free-standing α-Al2O3(11-20) slab (corundum, R-3c) with 6 cation layers, indices referred to a 4.8 × 4.8 × 13.0 Å cell, 1 O adsorbed as peroxide per 36 Å² surface cell on each side / r2SCAN+rVV10 (remark: not checked against measurements) / effective coordination number in cation layer 1 (counted from the surface, mean of both faces) 4.8 / effective coordination number in cation layer 2 (counted from the surface, mean of both faces) 5.7 / effective coordination number in cation layer 3 (counted from the surface, mean of both faces) 5.8